{"formula": "Nb4AsP3", "sg": "Pmm2", "case": "-2% biaxial strain in the (001) plane", "xc": "r²SCAN", "calculated electronic band gap [eV]": 0.00}
{"formula": "FePtNi2", "sg": "Pmma", "xc": "PET-OMat-S (machine-learned potential)", "atomic volume [Å³/atom]": 12.4}
{"formula": "Ba2SrZr3O9", "sg": "P-3m1, trigonal", "xc": "PBE", "enthalpy of formation [eV per atom]": -3.29}
{"formula": "KNa3EuSn6", "sg": "P6_3/mmc, hexagonal", "xc": "PBE+U", "highest spin moment of any atom [Bohr magnetons]": 6.730}
{"formula": "Si3P4", "sg": "I-43d, cubic", "xc": "r2SCAN+D3(BJ)", "remark": "doubtful", "density of states N(E) averaged over approximately EF ± 0.4 eV [states/eV per atom]": 0.202}
{"formula": "PtIrGe2", "sg": "Pmc2_1, orthorhombic", "xc": "PBEsol", "atomic volume [Å³/atom]": 15.7}
{"formula": "MgCdSe2", "sg": "R3m, rhombohedral", "case": "(10-10) plane strained biaxially by +1%", "xc": "PBEsol", "strain energy [meV per atom]": 1.127, "mean in-plane stress σ∥ (positive = tensile) [GPa]": 0.676}
{"formula": "Al2B4N5Sb", "sg": "P3m1, trigonal", "xc": "MACE-MPA-0 (machine-learned potential)", "remark": "doubtful: it includes the strain energy of another functional's geometry", "enthalpy of formation [eV per atom]": -0.12}
{"formula": "Al5PAs4", "sg": "R3m, rhombohedral", "xc": "PBE", "mass density [g/cm^3]": 3.364, "avg. NN distance rNN [angstrom]": 2.450, "cell parameter a [angstrom]": 4.021, "c-axis length [angstrom]": 49.25, "mean Al-site bond distance (CN = 4) [angstrom]": 2.463}
{"formula": "Cd3HgZn2S6", "sg": "Cm, monoclinic", "xc": "PET-OMAD-S (machine-learned potential)", "enthalpy of formation [eV per atom]": -0.60}
{"formula": "InAlP2", "sg": "P-4m2", "case": "-0.5% biaxial strain in the (001) plane", "xc": "GFN1-xTB (tight binding)", "strain energy [meV per atom]": 0.324, "mean in-plane stress σ∥ (positive = tensile) [GPa]": -0.437}
{"formula": "TiS2 (titanium(IV) sulfide)", "sg": "P-3m1, trigonal", "xc": "PBE", "density of states N(E) averaged over approximately EF ± 0.2 eV [states/eV per atom]": 0.179, "mean magnitude of the group velocity on the Fermi surface [10⁵ m/s]": 3.359}
{"formula": "SnGe3O8", "sg": "Immm, orthorhombic", "xc": "PBE", "hole conductivity effective mass (directional harmonic mean) [m_0]": 1.370}
{"formula": "InGaPSb", "sg": "P3m1, trigonal", "case": "+2% (0001) biaxial strain, out-of-plane dimension fixed", "xc": "PBE", "remark": "without LO-TO splitting", "ω_max(Γ) [cm-1]": 285}
{"formula": "PbSnAs2", "sg": "I-42d, tetragonal", "xc": "LAK", "remark": "doubtful: it includes the strain energy of another functional's geometry", "enthalpy of formation [eV per atom]": 0.11}
{"formula": "BVSi2", "sg": "R3m, rhombohedral", "xc": "MACE-MPA-0 (machine-learned potential)", "modulus of rigidity (Hill average) [GPa]": 38.52, "Young's modulus (Voigt–Reuss–Hill average) [GPa]": 106.3, "elastic stiffness c11 [GPa]": 182.8, "elastic stiffness c12 [GPa]": 117.1, "elastic stiffness c13 [GPa]": 129.4, "elastic stiffness c33 [GPa]": 220.8}
{"formula": "InGaAl2O6", "sg": "Cm, monoclinic", "case": "(001) plane strained biaxially by +1%", "xc": "PET-MAD-S 1.6 (machine-learned potential)", "atomic volume [Å³/atom]": 10.4}
{"formula": "alpha-molybdenum diboride", "xc": "SCAN", "density of states N(E) averaged over approximately EF ± 0.2 eV [states/eV per atom]": 0.460, "mean magnitude of the group velocity on the Fermi surface [10⁵ m/s]": 6.941}
{"formula": "Co2Au3In3", "sg": "P3m1, trigonal", "case": "-1.5% [0001] uniaxial strain", "xc": "rVV10", "calculated electronic band gap [eV]": 0.00}
{"formula": "Na2Ti2Sb2O", "sg": "I4/mmm, tetragonal", "case": "+3.6% (110) biaxial strain, out-of-plane dimension fixed", "xc": "LDA", "net spin moment [μB per atom]": 0.00}
{"formula": "MgCdZnO3", "sg": "P3m1, trigonal", "xc": "r²SCAN", "atomic volume [Å³/atom]": 13.2}
{"formula": "chalcopyrite BeSiN2", "sg": "I-42d", "case": "+1.2% uniaxial strain along [001]", "xc": "r²SCAN", "calculated Eg (direct) [eV]": 4.295}
{"formula": "Hg3S2Se", "sg": "P3m1, trigonal", "case": "under 6 GPa", "xc": "PBE", "lowest optical phonon frequency at Γ (imaginary shown as negative) [cm-1]": 10.17}
{"formula": "HgZnS2", "sg": "Cm, monoclinic", "case": "+3% [010] uniaxial strain", "xc": "SCAN", "average electron effective mass [m_0]": 0.10}